Computed values

Zn2SiSe4 (I-42m), ion: Zn, by: vacancy, directions: 1 | HSE06 (on a learned potential's structures, which DFT didn't relax again where its forces were small, with any size correction from that potential's own relaxations, and in HSE06's lattice) | HSE06 migration energy for vacancy-mediated Zn diffusion along the most favorable pathway 0.97 eV
AlZn2CuSe4 (I-42m) | HSE06 (on a learned potential's structures, which DFT didn't relax again where its forces were small, with any size correction from that potential's own relaxations, and in HSE06's lattice) | HSE06 migration energy for vacancy-mediated Zn diffusion along the most favorable pathway 0.97 eV